RhPdCuIn in F-43m; r2SCAN meta-GGA; density of electronic states g(E) within roughly 0.4 eV on either side of the Fermi level 0.313 states/eV per atom
1T'-WTe2 in P21/m; optPBE-vdW; density of electronic states g(E) within roughly 0.4 eV on either side of the Fermi level 0.267 states/eV per atom
Mo<sub>8</sub>WTa<sub>3</sub> in Immm; SCAN+rVV10; density of electronic states g(E) within roughly 0.4 eV on either side of the Fermi level 0.454 states/eV per atom
ZrCo<sub>2</sub>Si<sub>2</sub> in I4/mmm, arsenic-for-silicon substitution, substituted fraction x = 1/10; r2SCAN meta-GGA; density of electronic states g(E) within roughly 0.4 eV on either side of the Fermi level 0.516 states/eV per atom
AlTa in I4<sub>1</sub>/amd; DFT-LDA; density of electronic states g(E) within roughly 0.4 eV on either side of the Fermi level 0.602 states/eV per atom
Cu<sub>3</sub>Ag<sub>5</sub> in P4mm, cadmium-for-copper substitution (site 1 of 3), substituted fraction x = 1/12; DFT (PBEsol); density of electronic states g(E) within roughly 0.4 eV on either side of the Fermi level 0.282 states/eV per atom
TiSiGe in Fdd2; r2SCAN meta-GGA; density of electronic states g(E) within roughly 0.4 eV on either side of the Fermi level 0.336 states/eV per atom; energy relative to the composition-weighted average of TiSi<sub>2</sub> and TiGe<sub>2</sub> in their Fddd forms 25.59 meV per atom
BaPtIn5 in P4/mmm, neutral Ba vacancy, 28-atom cell; HISS; density of electronic states g(E) within roughly 0.4 eV on either side of the Fermi level 0.328 states/eV per atom
LaYMg5Cd in P4/mmm; r2SCAN meta-GGA; density of electronic states g(E) within roughly 0.4 eV on either side of the Fermi level 0.416 states/eV per atom; G<sub>Hill</sub> 28.28 GPa; Young's modulus (Voigt–Reuss–Hill average) 69.34 GPa; elastic stiffness c11 86.77 GPa; elastic stiffness c12 9.31 GPa; elastic stiffness c13 30.66 GPa
hexagonal Sb2Te in P-3m1; rev-vdW-DF2; density of electronic states g(E) within roughly 0.4 eV on either side of the Fermi level 0.186 states/eV per atom
IrMo<sub>3</sub>Ta<sub>4</sub> in Pmmm, hafnium-for-tantalum substitution (next to 4 Ir and 4 Mo), 6.25% Hf-doped; HSE06 hybrid DFT; density of electronic states g(E) within roughly 0.4 eV on either side of the Fermi level 0.423 states/eV per atom
Pd11SiIn4 in C2, far pair; DFT (PBEsol); density of electronic states g(E) within roughly 0.4 eV on either side of the Fermi level 0.411 states/eV per atom
CaIn5O8 in F-43m; AM05; density of electronic states g(E) within roughly 0.4 eV on either side of the Fermi level 0.102 states/eV per atom
D022 NbPd3 in I4/mmm, Ge substituting for Pd (site 1 of 2), 3.7% Ge; r2SCAN meta-GGA; density of electronic states g(E) within roughly 0.4 eV on either side of the Fermi level 0.475 states/eV per atom
RuFe<sub>2</sub>Sc<sub>3</sub>Si<sub>3</sub> in Amm2; r2SCAN meta-GGA (remark: doubtful: it relaxed to a cell whose proportions differ from the given one's by over 8%); density of electronic states g(E) within roughly 0.4 eV on either side of the Fermi level 0.637 states/eV per atom; spin polarisation near the Fermi level -28.20 %; maximum site-projected spin moment 2.557 μ_B
WNb<sub>2</sub>Se<sub>2</sub>Te<sub>4</sub> in P3m1, neutral niobium-site vacancy (site 2 of 2), supercell size: 36 atoms; rVV10; density of electronic states g(E) within roughly 0.4 eV on either side of the Fermi level 0.532 states/eV per atom